Simulation summary

Sc$_{2}$RuCo in #123, Pd$_{\mathrm{Co}}$, 1 in every 8 substituted by GGA-PBEsol → substitutional energy -1.3 eV
delta3-molybdenum mononitride, Sc$_{\mathrm{Mo}}$ (site 1 of 2), 1 in every 16 substituted by vdW-DF3-opt2 (remark: doubtful: it includes the strain energy of another functional's geometry) → substitutional energy -2.2 eV
HgZn$_{5}$S$_{4}$Te$_{2}$ in #146, Sb$_{\mathrm{S}}$ (site 1 of 2), 1 in every 8 substituted by SG4 (remark: doubtful: it includes the strain energy of another functional's geometry) → substitutional energy 2.2 eV
ε-tantalum nitride in #189, Cl$_{\mathrm{N}}$, 1 in every 18 substituted by HSE06 (remark: doubtful: it includes the strain energy of another functional's geometry) → substitutional energy 7.0 eV
VRh$_{6}$Ga in #123, Ru$_{\mathrm{Rh}}$ (next to 8 Rh and 4 V), 1 in every 24 substituted by r²SCAN → substitutional energy 0.5 eV
Sc2Sn3Bi in I41/amd, Sb substituting for Sn (next to 2 Bi, 6 Sc and 4 Sn), 1 in 12 by HSE06 → substitutional energy -0.2 eV
chalcopyrite magnesium germanium phosphide, Rh$_{\mathrm{Mg}}$, 1 in every 8 substituted by HSE06 → substitutional energy 1.3 eV
Cu$_{3}$AsS$_{4}$ in #215, In$_{\mathrm{As}}$, 1 in every 4 substituted by PET-OMAD-S (machine-learned potential) → substitutional energy -1.3 eV